| Crystal | Case | Theory | Remark | Quadrupole coupling C_Q of ⁶⁷Zn [MHz] |
|---|---|---|---|---|
| InGaZnO4 quenched into the amorphous state at 270 K ps⁻¹ | Zn atom (bonded to 6 O; to 4 O without the defect; 3.49 Å from the defect) at an O vacancy (charge 0; the missing O was bonded to 1 In, 1 Ga and 2 Zn; nearest metals In at 1.6 Å, Zn at 1.8 Å, Ga at 2.3 Å, Zn at 2.8 Å and Ga at 3.4 Å) | HSE06 on r²SCAN geometries | such values missed their lab check; a learned potential made the glass | -22.9 |